{"formula": "Cu2PdLa4Si3HCl", "sg": "R3m", "xc": "DFT-PBEsol", "formation energy per atom [eV per atom]": -0.92}
{"formula": "Pt8Ti8Si7Sb", "sg": "F-43m", "xc": "DFT-r2SCAN", "formation energy per atom [eV per atom]": -1.00}
{"formula": "Pt3Li", "sg": "Pm-3m", "xc": "DFT-r2SCAN", "formation energy per atom [eV per atom]": -0.46}
{"formula": "Mg4SrBaN4", "sg": "P-3m1", "xc": "DFT-r2SCAN", "formation energy per atom [eV per atom]": -0.81}
{"formula": "IrY6O12", "sg": "R-3", "xc": "DFT-r2SCAN", "formation energy per atom [eV per atom]": -3.26}
{"formula": "TbCsS2", "sg": "P63/mmc", "xc": "r2SCAN+rVV10", "formation energy per atom [eV per atom]": -2.18}
{"formula": "Ti5Gd7O20", "sg": "P1", "xc": "DFT-r2SCAN", "formation energy per atom [eV per atom]": -3.58}
{"formula": "SrO", "sg": "P63/mmc", "experiment": "SrO (Fm-3m): formation enthalpy = -140.5 kcal/mol (298 K)", "xc": "DFT-r2SCAN", "formation energy per atom [eV per atom]": -2.92}
{"formula": "Zn3Hf3N", "sg": "Fd-3m", "xc": "r2SCAN+rVV10", "formation energy per atom [eV per atom]": -0.83}
{"formula": "Al5Ag4PS8", "sg": "I-4m2", "case": "without spin polarization", "xc": "r2SCAN+rVV10", "formation energy per atom [eV per atom]": -0.86}
{"formula": "BeIr2Mn", "sg": "Fm-3m", "xc": "DFT-r2SCAN", "formation energy per atom [eV per atom]": -0.47}
{"formula": "AlLi5H2F6", "sg": "P4332", "xc": "DFT-r2SCAN", "formation energy per atom [eV per atom]": -2.60}
{"formula": "β′-gadolinium molybdate", "xc": "DFT-r2SCAN", "formation energy per atom [eV per atom]": -2.69}
{"formula": "PaRbF6", "sg": "Cmme", "xc": "r2SCAN+rVV10", "formation energy per atom [eV per atom]": -3.91}
{"formula": "Hf8Ge7Te8", "sg": "P-4m2", "case": "no spin", "xc": "DFT-r2SCAN", "formation energy per atom [eV per atom]": -0.69}
{"formula": "HfZnCs2S4", "sg": "Fddd", "xc": "DFT-r2SCAN", "formation energy per atom [eV per atom]": -1.53}